Calculated properties

[r²SCAN] wurtzite GaN (P63mc), Pt in an interstitial position, charge +2, atom: N with 1 Pt at 1.81 Å and 2 Ga at 1.89 to 1.97 Å, 1.8 Å from the defect: net Bader charge on N in the ground state = -1.05 e
[scalar-relativistic Hartree-Fock] an isolated pair of neutral Ir and Pt atoms, lowest electronic state found, relative to the separate atoms (remark: not checked against measurements): interaction energy at a separation of 0.45 Å = 7873.1 eV, interaction energy at a separation of 0.5 Å = 5482.6 eV, interaction energy at a separation of 0.6 Å = 2805.6 eV, interaction energy at a separation of 0.7 Å = 1551.5 eV, interaction energy at a separation of 0.8 Å = 893.9 eV, interaction energy at a separation of 0.9 Å = 529.0 eV
[r2SCAN+rVV10] tetragonal (P42/nmc) Hf0.5Zr0.5O2 with Zn on 3.12% of the cation sites and compensating vacancies on 1.56% of the O sites, clamped to the polar phase's (111) plane at 0% biaxial strain, in its own lowest orientation, one quasi-random Zr16Hf15ZnO63 cell: mean Born effective charge on Zn atoms = 2.31 e, mean Born effective charge on Hf atoms = 5.27 e, mean Born effective charge on Zr atoms = 5.37 e, mean Born effective charge on O atoms = -2.65 e
[r2SCAN+rVV10] freestanding (001)-oriented tetragonal HfO2 (P42/nmc) thin film with a thickness of 6 cation layers, indexed on a 3.6 × 3.6 × 5.2 Å cell, at +1.5% biaxial strain, bare (remark: not checked against measurements; it may have no barrier to the lower form; only metastable): mean surface M–(μ_2-O) bond distance = 2.01 Å, mean Bader charge of 2-coordinate oxygen at the surface = -1.27 e, mean surface M–(μ_3-O) bond distance = 2.08 Å, mean Bader charge of 3-coordinate oxygen at the surface = -1.31 e
[r2SCAN ΔSCF on r2SCAN+rVV10 geometries] hydroxylated α-Al2O3(0001), with 15.3 bridging OH per nm², C atom (in C5HF6O2, which has no bond to the surface; bonded to 3 F and C; one of 2 alike) of reacted hexafluoroacetylacetone (enol) (split into C5HF6O2 (with no bond to the surface) and H (on O)), coverage 0.73 per nm² (remark: not checked against measurements; other products may be lower): C 1s core-level shift with respect to the C atom of gaseous hexafluoroacetylacetone that is bonded to 3 F and C and lies 1.32, 1.34, 1.35 and 1.54 Å from its heavy neighbours = -2.25 eV, initial-state part of the C 1s shift (relative to C bonded to 3 F and C in gaseous Hhfac, 1.32, 1.34, 1.35 and 1.54 Å from its heavy neighbours) = -1.43 eV, final-state (screening) part of the C 1s shift (relative to C bonded to 3 F and C in gaseous Hhfac, 1.32, 1.34, 1.35 and 1.54 Å from its heavy neighbours) = -0.82 eV
[a collision-limit estimate on r2SCAN-D4//PBE0-D3(BJ)] gas-phase reaction Ge(NMe2)(OH)3 → Ge(NMe2)(OH)2 + OH (remark: not checked against measurements): log10 of the upper limit to the high-pressure-limit rate constant (s⁻¹) at 200 °C = -26.1, log10 of the upper limit to the high-pressure-limit rate constant (s⁻¹) at 300 °C = -18.4, log10 of the upper limit to the high-pressure-limit rate constant (s⁻¹) at 400 °C = -13.0
[HSE] zinc-blende InP (F-43m), Sn migration by the interstitial mechanism, path: the lowest for long-range travel, charge +2: barrier height for migration = 0.96 eV
[optB88-vdW//rev-vdW-DF2] dissociation of Al(CH3CH(CH2)CH3)2Cl* into Al(CH3CH(CH2)CH3)2* and Cl* on Al/Sc-terminated Al3Sc(111) (remark: the same calculation in rev-vdW-DF2 missed its lab check; no saddle, as the path falls straight to the products): Ea along the proposed path (from the adsorbed reactant) = 0.21 eV, energy of the highest point on the proposed path relative to the gas-phase reactant = -1.80 eV
[rev-vdW-DF2//PBE0-D3(BJ)] gas-phase reaction Al(CH3)2Cp → Al(CH2)Cp + CH4 (remark: the same calculation in ωB97M-V missed its lab check on main-group barriers): transition-state enthalpy relative to reactants at 298 K, one step = 277.0 kJ/mol
[ωB97M-V//ωB97X-D3(BJ)] dissociative ionization of gaseous CHF2CF2CHF2 to CHF2CF2⁺ + CHF2 + 2e⁻ by electron impact, parent molecule: 1,1,2,2,3,3-hexafluoropropane: thermodynamic energy threshold E_thr at 0 K = 12.77 eV
[optB88-vdW//rev-vdW-DF2] CH3CHC(O)CHC* + O* → CH3CC(O)CHC* + OH* on Ru(0001) (remark: the same calculation in rev-vdW-DF2 missed its lab check): activation energy relative to the separately adsorbed reactants = 1.92 eV
[r2SCAN with a full core hole] amorphous phase of InGaZnO4 (3 K/ps quench), O atom (neighbours Ga at 1.81 Å (which has 4 O), Ga at 1.85 Å (4 O), Zn at 1.95 Å (4 O)), defect-free, quenched sample 4, 1 eV broadening, energy scale calibrated to ZnO's measured peak (remark: not checked against measurements; a learned potential made the glass): O K-edge XANES peak height (absolute cross section, peak 1 of 3) = 0.72 Mb, oxygen K-edge photoabsorption cross section at peak 2 of 3 = 1.21 Mb, absolute height of the 3rd of 3 oxygen K-edge absorption peaks = 0.51 Mb
[r²SCAN] O vacancy in a stack of orthorhombic Hf0.5Zr0.5O2 between W(001) electrodes with 6.0 more O per nm², 3.9 Å from the electrode's outer plane at interface 2, in the orthorhombic Hf0.5Zr0.5O2, at a site bonded to 2 Hf + 1 Zr, 7.5×10¹³ per cm² (remark: one site in one model; includes a wider rearrangement of the stack; only its sign was checked against measurements): shift in electron barrier height (positive if the EWF increases) = 0.04 eV
[PBE0-D3(BJ)//ωB97X-D3(BJ)] cleavage of the InH2(AsH3)–H bond in gas-phase InH3(AsH3) (remark: not checked against measurements): bond dissociation energy at 0 K = 2.96 eV
[LAK on r2SCAN geometries] amorphous In-Ga-Zn-O (In:Ga:Zn = 1:1:2), Zn atom (neighbours O at 1.89, 1.93 and 1.94 Å; nearest metal Zn at 2.92 Å; 1.82 Å from the defect) at an O vacancy (charge +1; the missing O was bonded to 1 In, 1 Ga and 2 Zn; nearest metals Zn at 1.8 Å, In at 2.0 Å, Zn at 2.3 Å, Ga at 2.5 Å and Zn at 3.2 Å) (remark: a learned potential made the glass; it may ionize in a larger cell; this form is never the stable one in HSE06): local s spin magnetization inside the PAW sphere = 0.033 electrons, p-orbital spin population in the atom's PAW sphere = 0.034 electrons, net spin of d character in the atom's projector augmented-wave sphere = 0.010 electrons
[HISS] W on Ga's site with added H near the interface of amorphous HfO2 on amorphous InGaZnO4, 2.8 Å into the amorphous InGaZnO4 from interface 1 (remark: one site in one model; includes a wider rearrangement of the stack; an unsure charge correction; not checked against measurements): energy required to remove the H atom to a free atom, with the Fermi level at the VBM of amorphous InGaZnO4 = 6.98 eV, E_bind of H (isolated-atom reference, positive = stable against loss of the atom), EF at mid-gap of amorphous InGaZnO4 = 5.21 eV, energy required to remove the H atom to a free atom, with the Fermi level at the CBM of amorphous InGaZnO4 = 2.83 eV
[B2GP-PLYP-D3(BJ)//ωB97X-D3(BJ)] gaseous SiCl3(NHtBu), name: (tert-butylamino)trichlorosilane (remark: not checked against measurements): IP_vert = 9.46 eV, adiabatic ionization energy (AIE) = 8.87 eV, adiabatic electron affinity = 0.18 eV, vertical detachment energy (VDE) of the anion = 2.37 eV
[binary-encounter-Bethe (BEB) theory on Hartree-Fock orbitals with an ωB97M-V threshold] gaseous NiCl2(SMe2), name: dichloro(dimethyl sulfide)nickel (remark: not checked against measurements; its ionization threshold is unsure; Hartree-Fock's electronic state may differ from DFT's): maximum of the total ionization cross section σ_ion(E) for electron collisions = 17.4 Å², electron impact energy at maximum σ_ion = 75 eV
[ωB97M-V//ωB97X-D3(BJ)] the gas-phase dissociative ionization e⁻ + WF5(NEtMe) → WF5 + NEtMe⁺ (rearranged) + 2 e⁻ (remark: not checked against measurements): thermodynamic energy threshold E_thr at 0 K = 8.14 eV
[ωB97X-D3(BJ)] PtCl2(CO)2 + SiH(CH3)3 → PtHCl(CO)2 + SiCl(CH3)3 ligand-exchange transition state in the gas phase, singlet path: incipient Si–Cl bond distance = 2.89 Å, MBO of the forming Si–Cl bond = 0.26
[RPBE//r2SCAN+rVV10] clean Ge(001)-2×1 with −1.5% in-plane biaxial strain, reaction GeH4(g) → GeH3* + H* (dissociative adsorption) at the two atoms of one dimer (bare Ge and bare Ge), 2.48 nm² cell (remark: r2SCAN+rVV10 missed its lab check on barriers): Ea (relative to the adsorbed state) = 0.60 eV, energy of the transition state above the separated reactants = 0.79 eV, energy barrier of the reverse step = 1.72 eV, overall energy barrier (largest rise from any state to a later one) = 0.79 eV
[ωB97M-V without VV10//ωB97X-D3(BJ)] gaseous Ta(NtBu)H2, name: (tert-butylimido)dihydridotantalum: dipole moment = 1.50 D
[transition-state theory on rev-vdW-DF2//r2SCAN+rVV10 (no better than guessing on published processes)] bare W(110) against amorphous Si3N4 having 4.3 NH2 and 4.3 NH sites per nm², initial uptake of SiH3(NSi2H6) after the inhibitor aniline (100 Pa; a layer with a one-molecule gap in each cell wherever it stays), precursor at 10 Pa (remark: this method missed its lab check on sticking probabilities; first steps on ideal surfaces, not a film's selectivity; one patch of a glass that a learned potential made; the slab has a lower form; this approach missed its lab check on selectivity; uptake on Si3N4 may be too low; uptake on W(110) may be too high): orders of magnitude by which uptake on W(110) is faster than on Si3N4 at 150 °C = 9.9, orders of magnitude by which uptake on W(110) is faster than on Si3N4 at 250 °C = 9.0, orders of magnitude by which uptake on W(110) is faster than on Si3N4 at 350 °C = 8.4
[r2SCAN + SOC + Boltzmann transport with a constant mean free path] LaIrAs (I41md), r2SCAN structure (remark: the same calculation in r2SCAN missed its lab check): apparent charge-carrier density from the modulus of the mean Hall constant at 295 K = 2.46 ×10²² cm⁻³, carrier Hall mobility normalised to a mean free path of 1 nm at 295 K = 1.15 cm2/V·s